DFT results

Sc₃In₃Ga₂N₈ (#12), neutral Ga on the In site (site 1 of 2), 48-atom supercell, elemental reference states | HSE06 (remark: doubtful: it includes the strain energy of another functional's geometry) | formation energy: -0.6 eV
K₂MnGeF₆ (#148) | r2SCAN | mean electron effective mass: 0.97 electron masses
Sc₂S₂Te (#8) | r2SCAN+rVV10 | volume: 24 Å³ per atom
SrPt2Zn3 (P6/mmm), Zr substituting for Sr, 1 in 6 | HSE06 | substitution energy: 0.4 eV
tungsten trisulfide (#191) | r2SCAN | calculated band gap: 0.0 eV
Cr₂₃C₆ (#225) | r2SCAN | formation energy: 0.1 eV per atom [lab value: formation enthalpy -87.2 kcal/mol, or -0.13 eV/atom (298 K)]
Ba3ScTi2O9 (P-3m1), neutral Ti vacancy, 30-atom cell | HSE06 | density of states within about 0.4 eV of the Fermi level: 0.002 states/eV per atom | net spin moment of the cell: 6 μB | largest spin moment on one atom: 0.979 μB
InGa₅Se₂S₄ (#8), substitutional Br on the Se site (site 2 of 2), 1 out of 6 | r2SCAN+D3(BJ) | calculated widest gap near the Fermi level: 1.510 eV | calculated gap between filled and empty levels: 0.000 eV
Ba₄Sr₈MgIn₃ (#107) | PBEsol | bulk modulus: 16 GPa
tantalum carbosulfide, neutral C vacancy defect in a sheet, 35-atom supercell, elemental reference states | PET-OMat-S (machine-learned potential) | formation energy: 1.8 eV
Rb₂MgCl₂I₂ (100) (#139), 7.6-Å-thick slab | HSE06 | electron affinity: 1.9 eV
ordered PtSe₁.₂Te₀.₈ (#2), neutral Pt on the Te site (site 1 of 2), 30-atom supercell, elemental reference states | optB88-vdW (remark: doubtful: it includes the strain energy of another functional's geometry) | formation energy: 0.8 eV